Simulation summary

ZnSe2C2O6F6 (R-3); SevenNet-0+D3(BJ) (machine-learned potential); B0 21 GPa
LiZrPtIn (F-43m), +2% (001) biaxial strain; AM05; cell volume per atom 17.3 Å3/atom
ordered LiSn0.5Ge0.5Se1.5S0.5 (Cm), +1.6% biaxial (100) strain at constant perpendicular cell length; r2SCAN; strain energy Es 3.211 meV atom⁻¹; mean in-plane stress (negative in compression) 1.292 GPa
MgNbOsGa (F-43m); r2SCAN (remark: without LO-TO splitting); highest phonon wavenumber at q = 0 (without LO–TO splitting) 333 cm⁻¹
ZrNiGeSi (Pmn21); HSE12s; density of states N(E) averaged over approximately EF ± 0.2 eV 0.203 states/eV per atom
ordered Al0.5In0.5N (P-4m2); PBEsol; maximum zone-centre vibrational frequency of the computational cell 648.1 cm⁻¹; AlN–InN mixing energy (F-43m endmembers as reference) 52.99 meV atom⁻¹
ordered Ge0.75Sn0.25 (P-6m2); r2SCAN; cell volume per atom 25.8 Å3/atom
YAuSn (P63mc); r2SCAN; lowest optical phonon frequency at Γ (imaginary shown as negative) 63.09 cm⁻¹